Calculated properties

With DFT-r2SCAN, we obtain for ordered In0.4Ga0.6As [I-4m2] a minimum optical phonon frequency ω_min at the Γ point (imaginary modes negative) of 46.66 cm⁻¹.

Calculations on HfNi2Si2 [I4/mmm] (in the unit cell of TiNi2Si2) with PET-OMat-S (machine-learned potential) yield a minimum optical phonon frequency ω_min at the Γ point (imaginary modes negative) of 149.5 cm⁻¹.